Simulation summary

When Mn2Pd2ZnAl [P4/mmm] is calculated with r2SCAN, the bulk modulus is 128 GPa.

We ran r2SCAN on CuCr4VOS7 [R3m] and found that its bulk modulus is 78 GPa.

We ran r2SCAN on MgBeSiC2 [P3m1] and found that its bulk modulus is 167 GPa.

When BeB2C2 [Pnnm] is calculated with r2SCAN, the bulk modulus is 279 GPa.

When CdCl2-type manganese(II) chloride is calculated with r2SCAN+U+rVV10, the bulk modulus is 25 GPa. In experiments on MnCl2 (R-3m), the bulk modulus is 17.8 GPa.

When ordered Hg0.5Cd0.5Te [R3m] is calculated with r2SCAN+rVV10, the bulk modulus is 43 GPa.

When Rh2P (dirhodium phosphide) [Fm-3m] is calculated with r2SCAN, the bulk modulus is 247 GPa.

We ran r2SCAN on Hf3Nb2Ge3 [P6_3/mcm] and found that its bulk modulus is 157 GPa.

We ran r2SCAN+U on YTi2O5 [Cc] and found that its bulk modulus is 135 GPa.

When Al2(CN2)3 [R-3c] is calculated with r2SCAN, the bulk modulus is 113 GPa.

We ran r2SCAN+rVV10 on triclinic RhBi2 and found that its bulk modulus is 48 GPa.

When Sr3NiPd8 [P-6m2] is calculated with PBEsol, the bulk modulus is 110 GPa.

When MnIr4AlB2 [R-3m] is calculated with r2SCAN, the bulk modulus is 257 GPa.

We ran r2SCAN+rVV10 on α-KNO3 [Pnma] and found that its bulk modulus is 23 GPa.

When orthorhombic BaCu2S2 is calculated with r2SCAN, the bulk modulus is 73 GPa.

We ran r2SCAN on SrSnN2 [R-3m] and found that its bulk modulus is 142 GPa.

When In3SnGeSbAs2 [R3m] is calculated with r2SCAN, the bulk modulus is 52 GPa.

When NaFe4Sb12 [P2/m] is calculated with r2SCAN, the bulk modulus is 44 GPa. Experimentally, NaFe4Sb12 (filled skutterudite, Im-3) has a bulk modulus of 85 GPa (compression to 9.5 GPa).

We ran r2SCAN on CaRu2Ge2 [I4/mmm] and found that its bulk modulus is 113 GPa.

When La11V12O36 [P1] is calculated with r2SCAN+U, the bulk modulus is 176 GPa.

We ran r2SCAN+U on VSiO3 [R-3] and found that its bulk modulus is 228 GPa.

When FeCo2Pd2 [I4/mmm] is calculated with r2SCAN, the bulk modulus is 191 GPa.

When ordered Cd0.75Zn0.25Te [P-43m] is calculated with r2SCAN+rVV10, the bulk modulus is 45 GPa.

We ran r2SCAN on Gd3Y13O24 [P1] and found that its bulk modulus is 147 GPa.

We ran r2SCAN on ordered Ta0.25Nb0.75BeB [P-6m2] and found that its bulk modulus is 240 GPa.

When ScTiO3 [R-3] is calculated with r2SCAN+U, the bulk modulus is 195 GPa.

When LiBeTiF7 [R3] is calculated with r2SCAN+U, the bulk modulus is 15 GPa.

We ran r2SCAN+rVV10 on Ag2CdSiS4 [I-42m] and found that its bulk modulus is 68 GPa.

When Fe3ScO6 [P2_1] is calculated with r2SCAN+U, the bulk modulus is 173 GPa.

We ran r2SCAN on TaMoFe4GaGe [P4/mmm] and found that its bulk modulus is 176 GPa.

When Zr2FeZn [Fm-3m] is calculated with r2SCAN, the bulk modulus is 115 GPa.

When Mn5N [P-6m2] is calculated with PBEsol, the bulk modulus is 326 GPa.